Simulation summary

Q: What does PBEsol give for a film, in (001) orientation, of Zr3As2 (about 10 Å thick, with Ta for the outermost Zr)?
A: The work function is 4.17 eV.

Q: What does r2SCAN give for Mg2AlNb6C3 in Cm?
A: The bulk modulus is 149 GPa.